reaction cyclo[C(CH2CH3)CH2CHCHCHCH]* → PhEt* + H* on Ru(10-15), PhEt: ethylbenzene by harmonic transition-state theory on rev-vdW-DF2 (remark: this method missed its lab check on barriers) → log10 of the forward rate coefficient in s⁻¹ at 200 °C 9.1, log10 of the forward rate coefficient in s⁻¹ at 300 °C 9.8, log10 of the forward rate coefficient in s⁻¹ at 400 °C 10.4, log10(k<sub>rev</sub>/s⁻¹) at 300 °C, per site at unit coverages 3.4
reaction Al(acac)(CH3)* → Al(acac)* + CH3* on Al/Rh-terminated RhAl(110), acac: acetylacetonate by harmonic transition-state theory on RPBE//rev-vdW-DF2 → log10 of the forward rate coefficient in s⁻¹ at 200 °C 12.8, log10 of the forward rate coefficient in s⁻¹ at 300 °C 13.1, log10 of the forward rate coefficient in s⁻¹ at 400 °C 13.1, log10(k<sub>rev</sub>/s⁻¹) at 300 °C, per site at unit coverages 6.1